{"compound": "Pb₃Tl₂Cl₁₂", "space_group": "P3̄", "method": "r2SCAN+rVV10", "total magnetic moment per atom [μB per atom]": 0.00}
{"compound": "CuPt₂Ba₂", "space_group": "Cmce", "method": "r²SCAN", "total magnetic moment per atom [μB per atom]": 0.00}
{"compound": "In₂CuMg₂", "space_group": "I4/mmm", "method": "r²SCAN", "total magnetic moment per atom [μB per atom]": 0.00}
{"compound": "TcW₄P₅", "space_group": "Amm2", "method": "GGA-PBEsol", "total magnetic moment per atom [μB per atom]": 0.00}
{"compound": "B1 YP", "method": "r2SCAN+rVV10", "total magnetic moment per atom [μB per atom]": 0.00}
{"compound": "BiB₃O₆", "space_group": "R3̄", "method": "r²SCAN", "total magnetic moment per atom [μB per atom]": 0.00}
{"compound": "PdCa₄O₆", "space_group": "R3̄c", "method": "r²SCAN", "total magnetic moment per atom [μB per atom]": 0.00}
{"compound": "Al₂Li₂TeO₇", "space_group": "R32", "method": "r2SCAN+rVV10", "total magnetic moment per atom [μB per atom]": 0.00}
{"compound": "NaAlS2", "space_group": "I-42d", "method": "r2SCAN+rVV10", "total magnetic moment per atom [μB per atom]": 0.00}
{"compound": "AlTlSe₂", "space_group": "I4/mcm", "method": "HSE", "total magnetic moment per atom [μB per atom]": 0.00}
{"compound": "Ir₅SiSb₂", "space_group": "I4/mcm", "method": "r²SCAN", "total magnetic moment per atom [μB per atom]": 0.00}
{"compound": "Sn₃InRh₂", "space_group": "Cmmm", "method": "r²SCAN", "total magnetic moment per atom [μB per atom]": 0.00}
{"compound": "K₃RbSe₄", "space_group": "C2", "method": "r2SCAN+rVV10", "total magnetic moment per atom [μB per atom]": 0.00}
{"compound": "LiB2PS2", "space_group": "I-4m2", "method": "r2SCAN+rVV10", "total magnetic moment per atom [μB per atom]": 0.00}
{"compound": "Zn₂AgRh", "space_group": "P4/mmm", "method": "r²SCAN", "total magnetic moment per atom [μB per atom]": 0.00}
{"compound": "InLa₃B", "space_group": "Pm3̄m", "method": "r2SCAN+rVV10", "total magnetic moment per atom [μB per atom]": 0.00}